Calculated properties

We ran VASP (PBEsol with hybrid band edges) on Si, doped with 10^20.25 cm⁻³ Ga, grown at 900 °C with 10^0 bar of hydrogen, annealed at 725 °C and found that its log10 of the holes per cm³ is 20.24, its log10 of the compensating charge per cm³ is 17.96 and its supersaturation is 0.378 eV.

We ran G0W0@r2SCAN on tetragonal Li2SeO4 [I-42d] and found that its least direct gap by G0W0 from r2SCAN is 7.83 eV and its excess of the least direct gap over the band gap by G0W0 from r2SCAN is 0.02 eV.

We ran r²SCAN on cubic BiRhTe [P213] and found that its volume is 24 Å³ per atom.

We ran G0W0@r2SCAN on Hg(NO3)2 [Ccce] and found that its theoretical band gap by G0W0 is 3.84 eV.

When GeHMe2(NEt2), 120 °C is calculated with B3LYP-D3(BJ), the saddle energy on oxide is -0.08 eV and the reaction energy on oxide is -0.64 eV.

When rhombohedral Mg2Cu3Ga [R-3m] is calculated with r²SCAN, the formation energy is -0.2 eV per atom.

When ThBi2 [P4/nmm] is calculated with r2SCAN+rVV10, the density is 11.34 g/cm³, the energy above competing phases is -56 meV/atom, the cohesive energy is 4.53 eV/atom and the states at Fermi level is 0.35 per eV per atom.

We ran PBEsol on rhombohedral BaSnAs2O6 [R-3m] and found that its net magnetic moment is 0.0 μB per atom.

When A15 Ta3Sb is calculated with r2SCAN+rVV10, the density is 15.22 g/cm³, the energy above competing phases is -19 meV/atom, the cohesive energy is 7.14 eV/atom and the states at Fermi level is 0.29 per eV per atom.

We ran r²SCAN on orthorhombic Li4SiTe2S2 [Pnma] and found that its volume is 23 Å³ per atom.

When 4H-SiC, doped with 10^20.1 cm⁻³ Al, grown at 2200 °C with anion share 0 is calculated with our DFT code (r2SCAN), the log10 of the holes per cm³ is 19.57, the acceptor level is 0.160 eV and the supersaturation is -0.395 eV.

We ran r²SCAN on trigonal Zr2CSb2 [P-3m1] and found that its net magnetic moment is 0.0 μB per atom.

We ran PBE on NbRh11 [P-62m] and found that its net magnetic moment is 0.0 μB per atom.

We ran r²SCAN on rhombohedral SrTiF6 [R-3m] and found that its electronic permittivity by r2SCAN is 2.52.

When tetragonal Y4Ni2ZnSn [I4/mcm] is calculated with r²SCAN, the density is 5.79 g/cm³, the energy above competing phases is 43 meV/atom, the cohesive energy is 4.33 eV/atom and the states at Fermi level is 0.79 per eV per atom.

We ran r2SCAN+rVV10 on cubic K2PbCl6 [Fm-3m] and found that its volume is 28 Å³ per atom.

We ran PBEsol on the GaInAs2/AlGa3As2Sb2 heterostructure with a cation-first interface and +0% strain in AlGa3As2Sb2 and found that its size of the barrier's strain is 0.343 %.

We ran VASP (PBE, rigid bands) on Br|Si3|H at +2.3% strain with 16.5×10¹² holes per cm² and found that its Stark shift of the gap is 37 meV.

We ran r²SCAN on tetragonal PaOTe [P4/nmm] and found that its net magnetic moment is 0.3 μB per atom.

We ran r2SCAN, with faces that a learned potential relaxed and DFT didn't on Ir3Zn [I4/mmm] and found that its formation energy of a 5 nm particle, from slabs that a learned potential relaxed and DFT didn't is 0.218 eV per atom.

We ran HSE06 with PBE spin-orbit shift and PBE potential alignment on the Al3InAs2Sb2/AlGa3Sb4 heterostructure with a cation-first interface and +0% strain in AlGa3Sb4 (remark: positive if it keeps its carrier in the second material) and found that its valence band offset is 0.366 eV and its conduction band offset is -0.255 eV.

We ran PBEsol barriers and modes in the five-frequency model on a dilute solid solution of indium in silver held at 400 °C and −0.5 GPa (remark: positive pressure is hydrostatic tension) and found that its log10 of the solute's D in cm²/s is -14.58.

We ran r2SCAN+rVV10 on the (110) surface of NaInSi2O6 [C2/c] and found that its surface energy is 1.1 J/m².

When BaMg2P2 [P-3m1] is calculated with HSE06, the theoretical band gap is 1.8 eV.

We ran r²SCAN on tetragonal Sc3CO2 [I4/mmm] and found that its formation energy is -2.5 eV per atom.

When a tetragonal CsRu2P2(001) slab [I4/mmm] is calculated with PBE, the work function is 1.0 eV.

When monoclinic K2CdSiO4 [Pc] is calculated with r²SCAN, the net magnetic moment is 0.0 μB per atom.

We ran r2SCAN, against HSE06's band edges on As_Se in orthorhombic LiAlSe2 [Pna21] and found that its defect's deepest level, from the nearer band edge is 1.78 eV, its defect's donor level, below the conduction-band bottom is 3.27 eV and its dopant's acceptor level above the valence-band top is 1.78 eV.

We ran PBE on a MnP-type WP(011) slab [Pnma] and found that its surface energy is 1.6 J/m².

When trigonal BeZrN2 [P3m1] is calculated with r²SCAN, the net magnetic moment is 0.0 μB per atom.

When monticellite (CaMgSiO4) is calculated with an estimate of Eu²⁺'s light (r2SCAN+U ΔSCF and a learned potential's force constants, scaled to measurement), the estimated energy of Eu²⁺'s 5d-4f emission is 1.98 eV.

When tetragonal Pb2ZrTiO6 [I4mm] is calculated with HSE06, the theoretical least direct gap is 3.81 eV.